We ran r2SCAN meta-GGA on Ni$_{2}$CeSb$_{2}$ (I4/mmm, tetragonal) and found that its largest site-resolved magnetic moment is 0.98 μ_B, its saturation magnetic polarisation J$_{s}$ is 0.00 T, its abs(P(E$_{F}$)) is 0.0 % and its FM stabilisation energy against the most favourable competing order is -1 meV per magnetic atom.
We ran r2SCAN meta-GGA on Ru$_{3}$Pr$_{3}$I (R$\bar{3}$m, rhombohedral) (remark: 4f moments left out; the magnetic order is undecided) and found that its largest site-resolved magnetic moment is 0.64 μ_B, its saturation magnetic polarisation J$_{s}$ is 0.14 T, its abs(P(E$_{F}$)) is 3 % and its FM stabilisation energy against the most favourable competing order is 0.0 meV per magnetic atom.
We ran r2SCAN+rVV10 on Ni$_{3}$MnKAs$_{3}$ (Cmcm, orthorhombic) and found that its largest site-resolved magnetic moment is 4.10 μ_B, its saturation magnetic polarisation J$_{s}$ is 0.00 T, its abs(P(E$_{F}$)) is 0.0 % and its FM stabilisation energy against the most favourable competing order is -22 meV per magnetic atom.
When V4SeS3 (P-6m2) is calculated with r2SCAN meta-GGA, the largest site-resolved magnetic moment is 2.26 μ_B and the saturation magnetic polarisation J$_{s}$ is 0.00 T.
In the lab, CoCl2 (rhombohedral, R-3m) shows an ordered moment of 3.1 μB (for Co, neutron diffraction). When cobalt chloride (Pa$\bar{3}$, cubic) is calculated with GGA-PBE, the largest site-resolved magnetic moment is 2.42 μ_B, the saturation magnetic polarisation J$_{s}$ is 0.00 T and the FM stabilisation energy against the most favourable competing order is -38 meV per magnetic atom.
When Mn$_{2}$Na$_{3}$GeP (P4mm, tetragonal) is calculated with GGA-PBE, the largest site-resolved magnetic moment is 3.42 μ_B, the saturation magnetic polarisation J$_{s}$ is 0.00 T, the abs(P(E$_{F}$)) is 0.0 % and the FM stabilisation energy against the most favourable competing order is -156 meV per magnetic atom.
We ran r2SCAN meta-GGA on SnCuTa$_{2}$As$_{4}$ (I$\bar{4}$2m, tetragonal) and found that its largest site-resolved magnetic moment is 0.32 μ_B, its saturation magnetic polarisation J$_{s}$ is 0.00 T, its abs(P(E$_{F}$)) is 0.0 % and its FM stabilisation energy against the most favourable competing order is -5 meV per magnetic atom.
We ran r2SCAN+U on nickel orthotitanate (Cmmm, orthorhombic) and found that its largest site-resolved magnetic moment is 1.67 μ_B, its saturation magnetic polarisation J$_{s}$ is 0.00 T and its FM stabilisation energy against the most favourable competing order is -92.2 meV per magnetic atom.
We ran GGA-PBE on Cs2CoS2 (Ibam) and found that its largest site-resolved magnetic moment is 1.94 μ_B, its saturation magnetic polarisation J$_{s}$ is 0.00 T and its FM stabilisation energy against the most favourable competing order is -89 meV per magnetic atom.
We ran r2SCAN meta-GGA on FeThGe (I4$_{1}$md, tetragonal) and found that its largest site-resolved magnetic moment is 2.45 μ_B, its saturation magnetic polarisation J$_{s}$ is 0.00 T, its abs(P(E$_{F}$)) is 0.0 % and its FM stabilisation energy against the most favourable competing order is -36 meV per magnetic atom.
When ReF4 (Cmce) is calculated with r2SCAN+rVV10, the largest site-resolved magnetic moment is 1.32 μ_B, the saturation magnetic polarisation J$_{s}$ is 0.00 T and the FM stabilisation energy against the most favourable competing order is -62.1 meV per magnetic atom.
When FeCN2 (R-3m) is calculated with GGA-PBE, the largest site-resolved magnetic moment is 3.20 μ_B, the saturation magnetic polarisation J$_{s}$ is 0.00 T, the abs(P(E$_{F}$)) is 0.0 % and the FM stabilisation energy against the most favourable competing order is -150 meV per magnetic atom.